## TiZn2In in P4/mmm
DFT-r2SCAN results
volume-normalised absorption cross-section of a small spherical particle in water over 400–700 nm: 14 μm²/μm³
volume-normalised absorption cross-section of a small spherical particle in water over 700–1350 nm: 6.1 μm²/μm³